DFT results

| Formula | Symmetry | Case | Method | Remark | Result |
|---|---|---|---|---|---|
| Cs$_2$TlMnCl$_6$ (cesium thallium manganese chloride) | - | (110) thin film, about 8 Å thick (on the ordered crystal's own axes), with F for the outermost Cl | DFT-LDA | - | net magnetic moment 0.40 μB per atom |
| A15 Nb$_3$Ge | - | Re$_\text{Nb}$ defect, 1 in 24 | DFT (PBEsol) | - | substitution energy -0.11 eV |
| intermetallic Hf$_3$MnIr$_2$ | P4/mmm | B$_\text{i}^{×}$ defect, 24-atom cell, from the pure elements | TM | doubtful: it includes the strain energy of another functional's geometry | formation energy 0.43 eV |
| intermetallic V$_2$Pt$_9$Zn | P4/mmm | Vac$_\text{Zn}^{×}$ defect, 48-atom cell, from the pure elements | r2SCAN+D3(BJ)-ATM | doubtful: it includes the strain energy of another functional's geometry | formation energy 2.22 eV |
| intermetallic Pt$_7$In$_3$ | P$\bar{1}$ | - | r2SCAN meta-GGA | - | lattice constant a 4.078 Å; lattice constant b 5.726 Å; lattice constant c 7.550 Å |
| SrSnO$_3$ (strontium tin oxide) | Cmcm | - | SevenNet-l3i5 (machine-learned potential) | - | formation energy -2.17 eV per atom |
| α-Fe$_2$O$_3$ | - | (11$\bar{2}$0) slab, 4.7 Å film | DFT (PBEsol) | - | density of states within about 0.2 eV of the Fermi level 0.762 states/eV per atom; spin polarisation near the Fermi level -96.42 %; largest spin moment on one atom 2.428 μB |
| La2Pd4As3P | P-4m2 | neutral Pd vacancy (site 3 of 3), 40-atom cell | r2SCAN meta-GGA | - | mean outward shift of the defect site's first shell of neighbours -0.087 Å; largest shift of a host atom 0.202 Å |
| V2AgO6 | P-1 | - | HSE06 hybrid DFT | - | largest spin moment on one atom 0.550 μB |
| InTe (indium telluride) | Fm$\bar{3}$m | Au$_\text{In}$ defect, 1 in 16 | vdW-DF-C09 | doubtful: it includes the strain energy of another functional's geometry | substitution energy 0.77 eV |
| Zn$_3$Se$_2$Te | Cc | (010) slab, 18.4 Å film | HSE06 hybrid DFT | - | calculated band gap 2.42 eV |
| Hf3Ge2 | P4/mbm | Na substituting for Hf (4-fold site), 1 in 18 | HSE06 hybrid DFT | - | substitution energy 2.36 eV |
| 1T-TiS2 | P-3m1 | La substituting for Ti, 1 in 9 | rev-vdW-DF2 | - | substitution energy 0.95 eV |
| MgHfAs (magnesium hafnium arsenide) | Fmmm | - | HSE06 hybrid DFT | - | density of states within about 0.4 eV of the Fermi level 0.346 states/eV per atom |
| HgHI | P1 | 2D sheet, 1 layer | DFT-LDA | - | ionization potential 6.26 eV |
| intermetallic Ti$_3$Rh | Cmcm | - | PET-OMAD-S (machine-learned potential) | - | formation energy -0.46 eV per atom |